Task: estimate the rev-vdW-DF2 result for CH₃CHCHCH(ads) on PtSi(011) (b < a < c setting) with outermost Si layer.
Answer: shortest bond from adsorbate C to surface Si 1.86 Å and longest C-C bond length within the adsorbate 1.53 Å

Q: What does RPBE + transition-state theory with r²SCAN vibrations give for the Al vacancy on Al-terminated θ-CuAl2(001) (most stable termination, unreconstructed) (remark: the same calculation in r2SCAN missed its lab check on pure metals' adatoms)?
A: The log10 of the defect's own diffusion coefficient in cm²/s at 300 °C is -7.1, the log10 of the surface mass-transport diffusivity δD in cm³/s at 100 °C (stoichiometric crystal) is -24.6, the log10 of the surface mass-transport diffusivity δD in cm³/s at 300 °C (stoichiometric crystal) is -19.3 and the log10 of the surface mass-transport diffusivity δD in cm³/s at 400 °C (stoichiometric crystal) is -17.9.

Task: estimate the a collision-limit estimate on ωB97M(2)//PBE0-D3(BJ) result for the gas-phase reaction Si(NMe2)3(OiPr) → Si(NMe2)3 + OiPr (remark: not checked against measurements).
Answer: log10 of an upper bound on the high-pressure rate constant in s⁻¹ (200 °C) -36.2, log10 of an upper bound on the high-pressure rate constant in s⁻¹ (300 °C) -26.2 and log10 of an upper bound on the high-pressure rate constant in s⁻¹ (400 °C) -19.2

Task: estimate the r²SCAN+rVV10//rev-vdW-DF2 result for the reaction SiI* → I* + Si* on Mo(110) (remark: the same calculation in rev-vdW-DF2 missed its lab check; the saddle is mainly another motion than the bond's breaking).
Answer: activation barrier from the adsorbed reactant 0.15 eV

Task: estimate the HSE06 (relaxed in HSE06) result for H interstitial in amorphous Ga-Zn-O (Ga:Zn = 5:1) (174-atom supercell, sample 4, EF at the CBM, referenced to ½H₂) (remark: a learned potential made the glass; not checked against measurements).
Answer: formation energy at the most stable site (charge +1) -0.44 eV and formation energy at the most stable site (charge -1, counting only the hydride at -1) 0.23 eV

Task: estimate the DFT-r2SCAN result for an O vacancy (charge +1; the missing O was bonded to 2 In and 1 Ga; nearest metals Ga at 1.8 Å, In at 2.1 Å, Zn at 3.3 Å, In at 3.5 Å and In at 3.7 Å) in a-InGaZnO₄ at a low density of 4.75 g/cm³ (remark: not checked against measurements; a learned potential made the glass; this form is never the stable one in HSE06).
Answer: standard deviation of the whole ESR pattern from In, Ga and H hyperfine splittings 137.5 mT, standard deviation of the whole ESR pattern from In, Ga and H hyperfine splittings (without the nucleus that adds most) 40.9 mT and participation ratio of the spin (as a share of a cell of about 170 atoms) 0.048

Task: estimate the scalar-relativistic r²SCAN result for an isolated pair of neutral Cr and Ta atoms (lowest electronic state found, head-on collision, by centre-of-mass energy) (remark: not checked against measurements).
Answer: distance of closest approach (at 300 eV) 0.833 Å, distance of closest approach (at 1000 eV) 0.626 Å and distance of closest approach (at 3000 eV) 0.452 Å

Q: What does rev-vdW-DF2 give for subsurface interstitial N under the Al/Sc-terminated Al3Sc(111) surface (the most weakly bound atom of an adsorbed layer of 4.6 N atoms/nm² (4 per cell), with the others left on the surface, most stable site 2.15 to 4.3 Å deep)?
A: The height of N above the clean surface's top atoms is -3.71 Å, the distance from N to the nearest Al is 2.03 Å, the distance from N to the nearest Sc is 2.16 Å, the distance from N to the nearest other N of the layer is 4.91 Å and the Bader charge of N is -2.53 e.